Sr2PtI [P21/m] | MACE-MPA-0 (machine-learned potential) | volume 33.7 Å³ per atom
Sc$_2$ZrNiCu$_2$AlGa$_2$ [Amm2, no. 38] | HSE06 | volume 16.2 Å³ per atom
Pd$_2$NiSiGe$_3$ [Cm, no. 8] | r2SCAN | volume 16.0 Å³ per atom
Sc$_2$NiCu$_6$ [C2/m, no. 12] | PBEsol | volume 13.1 Å³ per atom
Zr$_2$TiSiO$_8$ [Pm, no. 6] | PBEsol | volume 12.0 Å³ per atom
Ru$_2$Co$_3$ [C2/m, no. 12] | r2SCAN | volume 12.3 Å³ per atom
BaCuAuP$_4$ [Fdd2, no. 43] | PBEsol | volume 21.0 Å³ per atom
CdIn$_4$As$_4$Se [R3m, no. 160] | LDA | volume 27.8 Å³ per atom
Ag$_2$CdSnS$_2$Se$_2$ [P1, no. 1] | PET-OMAD-S (machine-learned potential) | volume 25.4 Å³ per atom
Ag$_{10}$Zn$_2$AsP [I4/mmm, no. 139] | r²SCAN+SOC | volume 17.9 Å³ per atom
Sc$_2$TiO$_5$ [Cmcm, no. 63] | MACE-MPA-0 (machine-learned potential) | volume 12.9 Å³ per atom
Fr$_2$ZnCdSb$_2$ [Amm2, no. 38] | PBEsol | volume 38.5 Å³ per atom
NiCu [Pnma] | MEAM (force field) | volume 11.3 Å³ per atom
Sr$_4$Bi$_2$S [I4/mmm, no. 139] | PET-OMat-S (machine-learned potential) | volume 38.6 Å³ per atom
CuPtNi$_2$Al$_4$ [C2/m, no. 12] | r2SCAN | volume 12.7 Å³ per atom
HfTe$_4$ [P4/mcc, no. 124] | PET-OMAD-S (machine-learned potential) | volume 30.7 Å³ per atom